First-principles data

DFT-r2SCAN gives La2Ni9Al16 (space group #71) an electrons per atom (filled shells, La 5d) of 2.4, a band centre from the Fermi level (filled shells, La 5d) of -2.42 eV, an electrons per atom (filled shells, La 4f) of 0.2, a band centre from the Fermi level (filled shells, La 4f) of -1.69 eV, an electrons per atom (filled shells, Ni 3d) of 8.9 and a band centre from the Fermi level (filled shells, Ni 3d) of -2.28 eV. DFT-r2SCAN predicts that K2H7P3O9 (space group #2) has an electrons per atom (filled shells, O 2p) of 5.0 and a band centre from the valence band top (filled shells, O 2p) of -2.18 eV.